| compound | functional | remark | activation barrier from the separately adsorbed reactants [eV] |
|---|---|---|---|
| surface reaction Pt(CH$_{2}$CHCH$_{2}$)$_{2}$(ads) + O(ads) → Pt(CH$_{2}$CHCH$_{2}$)(CH$_{2}$CCH$_{2}$)(ads) + OH(ads) on Pt(111) | RPBE//rev-vdW-DF2 | - | 1.27 |
| reaction MoCp(CO)2(NO)* + H* → Mo(CO)2(NO)* + CpH* on Mo(111) | r²SCAN+rVV10//rev-vdW-DF2 | the same calculation in rev-vdW-DF2 missed its lab check; an adsorbate's ring lies on the surface, and has nearly left its metal; the saddle is only one stage's, and another may be higher; DFT didn't follow the whole path | 1.56 |